Simulation summary

1. Tl2Cu2HfSe4 (space group C2/m), (010) surface, 5.8 Å thick layer: HSE06 computed lowest direct band-gap energy E_dir 1.653 eV
2. ScTeI (space group Pmmn), sheet, 3 layers: HISS computed lowest direct band-gap energy E_dir 1.841 eV, reciprocal of the direction-averaged inverse hole effective mass 0.270 m0
3. In2Ga2N3As (space group R3m), (11-20) surface, 8.9 Å film: HSE06 computed lowest direct band-gap energy E_dir 0.521 eV
4. AgCuGeSe3 (space group Cc), (010) surface, 6.0 Å thick layer: HISS computed lowest direct band-gap energy E_dir 0.903 eV
5. RbTlI2 (space group R3m), (11-20) surface, 7.4 Å thick layer: HISS computed lowest direct band-gap energy E_dir 3.713 eV
6. LiCNS (space group Pnma): N12-SX computed lowest direct band-gap energy E_dir 5.197 eV
7. RbCaCl3 (space group R3c), (11-20) surface, 11.3 Å thick layer: HSE06 computed lowest direct band-gap energy E_dir 6.097 eV
8. Zn2CdTe3 (space group Cmc21), (100) surface, 6.6 Å thick layer: HSE06 computed lowest direct band-gap energy E_dir 3.011 eV
9. MgAg2GeO4 (space group I-4), (100) surface, 5.0 Å thick layer: HSE06 computed lowest direct band-gap energy E_dir 2.547 eV
10. K2S3 (space group Cmc21), (100) surface, 7.2 Å thick layer: HSE06 computed lowest direct band-gap energy E_dir 2.819 eV
11. ordered Si0.5Sn0.5 (space group I213), (001) surface, 7.1-Å-thick slab passivated with hydrogen: LDA computed lowest direct band-gap energy E_dir 0.427 eV
12. YHOSe (space group P21/m), (010) surface, 13.8 Å thick layer: HISS computed lowest direct band-gap energy E_dir 3.845 eV
13. ThOI2 (space group R3m): HSE12 computed lowest direct band-gap energy E_dir 2.734 eV
14. Ga2BP3 (space group P3m1), (11-20) surface, 7.3 Å thick layer: HSE06 computed lowest direct band-gap energy E_dir 1.763 eV
15. Ag2SnSTe2 (space group Cmc21), (100) surface, 13.2 Å thick layer: HSE06 computed lowest direct band-gap energy E_dir 1.058 eV
16. FrLi2As, (010) film, about 14 Å thick (on the ordered crystal's own axes): HSEsol computed lowest direct band-gap energy E_dir 1.142 eV
17. BiGaSe3 (space group P21/m), (010) surface, 15.6 Å film: LDA (remark: doubtful: the cells may differ in a second way, such as a distortion that only some of them made, so their differences needn't come from the stated change) computed lowest direct band-gap energy E_dir 0.904 eV
18. Ga2SnTe (space group I-42d), (110) surface, 6.5 Å thick layer: HISS+SOC computed lowest direct band-gap energy E_dir 0.705 eV
19. Cd3HgZnS5 (space group R3m), (11-20) surface, 4.1 Å thick layer: HSE06 computed lowest direct band-gap energy E_dir 2.895 eV
20. Ga4TeSeS2 (space group Pm), sheet, 1 layer: HSE06+D3 computed lowest direct band-gap energy E_dir 2.329 eV
21. TaWO4 (space group Pmn21), (100) surface, 5.5 Å thick layer: HSE12s+SOC computed lowest direct band-gap energy E_dir 0.974 eV
22. InSb (space group P42/mnm), (101) surface, 12.0 Å film: GAM computed lowest direct band-gap energy E_dir 0.730 eV [experiment: bulk InSb (zincblende, F-43m): band gap = 0.17 eV (300 K)]
23. YSc2N3 (space group P4/nmm), (100) surface, 8.2 Å thick layer: HSE06 computed lowest direct band-gap energy E_dir 0.559 eV
24. CsSnSbBr6 (space group P312), (11-20) surface, 11.2 Å thick layer: HSE06 computed lowest direct band-gap energy E_dir 3.079 eV